OH-terminated amorphous SiO₂ (4.1 OH nm⁻²), surface O atom (bonded to 2 Si, and to Hf of the adsorbate; 2.3 Å below the adsorbate-free surface's top heavy atom) beside intact adsorbed Hf(OMe)4, adsorbed at a surface density of 0.69 × 10¹⁴ per cm²; r2SCAN on r2SCAN+rVV10 geometries (remark: one small patch, and a learned potential made the glass; the surface is metastable, as it has a lower form); Bader charge of O (ground state) -1.60 e; Bader charge of O (with the core hole, counting its charge) -0.93 e
OH-terminated amorphous HfO₂ (6.7 OH nm⁻²), surface O atom (bonded to 2 Hf, and to Hf of the adsorbate; 0.9 Å below the adsorbate-free surface's top heavy atom) beside reacted HfCp(NMe2)3 (split into C9H17HfN2 (on O) and C2H7N (with H from the slab, with no bond to the surface)), adsorbed at a surface density of 0.84 × 10¹⁴ per cm²; r2SCAN on r2SCAN+rVV10 geometries (remark: one small patch, and a learned potential made the glass; other products may be lower); Bader charge of O (ground state) -1.32 e; Bader charge of O (with the core hole, counting its charge) -0.80 e